Calculated properties

behierite (BTaO4)
functional: SCAN
computed energy gap: 3.98 eV

HgSbS3 (P-1)
functional: HSE06@PBE
computed energy gap: 1.56 eV

orthorhombic ordered Ta0.5Nb0.5P(100) surface (Imm2), 10.0 Å film
functional: DFT-PBEsol
computed energy gap: 0.00 eV

ferroelectric LN(11-20) surface, 7.7 Å film
functional: HSE06@PBE
computed energy gap: 4.85 eV
expt.: bulk LiNbO3 (R3c): band gap 4.0 eV (approximate)

tetragonal potassium aluminum tetrafluoride(100) surface (I-4m2), 14.6 Å film
functional: HSE06@PBE
computed energy gap: 8.32 eV

AlBN2, isolated sheet
functional: DFT (LDA)
computed energy gap: 4.03 eV

monoclinic Hf2TiS3Se3 (Cm)
functional: DFT-HSE06
computed energy gap: 0.92 eV

rhombohedral ScInGa2O6 (R3)
functional: DFT-PBEsol
computed energy gap: 2.80 eV

monoclinic Na8TiSn3O12 (C2)
functional: r²SCAN+D3(BJ)
computed energy gap: 3.43 eV

monoclinic ordered Mg0.5Zn0.5Cl2 (C2/m)
functional: PBE0@PBE
computed energy gap: 6.67 eV

SnSiGe2 (R3m), (11-20) surface, 6.3 Å film, hydrogen-capped
functional: DFT (LDA)
computed energy gap: 1.19 eV

Y2ScAlO6 (R3)
functional: GW (G0W0 from PBEsol)
computed energy gap: 6.79 eV